Simulation summary

PBEsol ΔSCF on r2SCAN+rVV10 geometries gives an N atom (in C5H15N2Si; bonded to 2 C and Si) of the adsorbed product of the step O-H* + SiMe2(NMe2)2 → O-SiMe(NMe2)2* + CH4 on α-cristobalite SiO2(101) with 4.9 single silanols per nm² (coverage 0.61 per nm²) (remark: its lab check passed, but had no case like this; the product may have lower forms) a core-level N 1s binding energy (from the vacuum level of the adsorbate-free surface, calibrated to one measured line) of 404.11 eV.

LAK on r2SCAN geometries predicts that a Zn atom (bonded to 3 O; to 4 O without the defect; 2.15 Å from the defect) at an O vacancy holding one H (charge -1; as H on metal; the missing O was bonded to 2 In and 1 Ga; nearest metals Zn at 1.5 Å, In at 1.9 Å, Zn at 2.1 Å, Zn at 2.6 Å and Ga at 3.0 Å) in non-crystalline InGaZnO₄ formed by cooling at 270 kelvin per picosecond (remark: such values missed their lab check; a learned potential made the glass; metals trap two of the electrons, and in HSE06 such forms are almost never as stable as charge +1; includes a lasting rearrangement of the glass; the sign means little, as η is near 1) has a quadrupole coupling C_Q of ⁶⁷Zn of 46.5 MHz.

PBEsol (partly with r2SCAN force constants) + T-matrix and Boltzmann transport gives a H-on-O substitution in monoclinic HfO₂ (space group P2₁/c) (O site with CN = 3, charge q = -1, H off-site in the optimized geometry, carrier scattering excluded, defect conc. 1E20/cm³) (remark: the same calculation in r2SCAN missed its lab check on dopants that give free carriers; the change in the bonds probably reaches beyond the atoms calculated; the host's anharmonic force constants fit less well than usual; rough, as an atom is too loosely held to be harmonic) a mean phonon-defect scattering rate from the mass change alone (1.5 THz) of 0.0086 ns⁻¹, a mean phonon-defect scattering rate from the mass change alone (2 THz) of 0.025 ns⁻¹, a mean phonon-defect scattering rate from the mass change alone (3 THz) of 0.12 ns⁻¹, a mean phonon-defect scattering rate from the mass change alone (4 THz) of 0.61 ns⁻¹, a mean phonon-defect scattering rate from the mass change alone (6 THz) of 7.4 ns⁻¹ and a mean phonon-defect scattering rate from the mass change alone (8 THz) of 31 ns⁻¹.

harmonic transition-state theory on rev-vdW-DF2 predicts that CH₃CHO* + O* -> CH₂CHO* + OH* on Ru (0001) (remark: this method missed its lab check on barriers) has a log10 of the forward rate constant in s⁻¹ (200 °C, per site at unit coverages) of 1.8, a log10 of the forward rate constant in s⁻¹ (300 °C, per site at unit coverages) of 3.8, a log10 of the forward rate constant in s⁻¹ (400 °C, per site at unit coverages) of 5.2 and a log10 of the backward rate constant in s⁻¹ (300 °C, per site at unit coverages) of 5.4.

r2SCAN+rVV10 gives a single adatom of Ru on Mo(110) with one quarter of its top-layer sites taken by Ti (remark: this method missed its lab check on metal adatoms; the added element's arrangement is assumed) an adsorption energy from the free atom (negative if bound) of -6.250 eV.

r2SCAN on HSE06 geometries gives Ru in an interstitial position in Si (charge 0, spin 1, about Td symmetry, nucleus: Ru with 10 Si at 2.43 to 2.74 Å, part of the defect and with the most spin) a net spin on the atom (in its Voronoi cell) of 0.979 electrons.

ωB97M(2)//PBE0-D3(BJ) predicts that the gas-phase reaction Rh(allyl)(C2H4)2 + NH3 → Rh(NH2)(C2H4)2 + propene (remark: not checked against measurements) has a reaction enthalpy at 298 K of 122.4 kJ/mol.